Calculated properties

Crystal; Symmetry; Case; Method; Result
BiZrCaKO6; F-43m, cubic; on the lattice of KCaZrNbO6; PBEsol; lowest ω_opt(Γ) (< 0 if imaginary) -221.6 1/cm
NiPd2PtGe2; P-4m2, tetragonal; -; PBEsol; formation enthalpy -0.50 eV per atom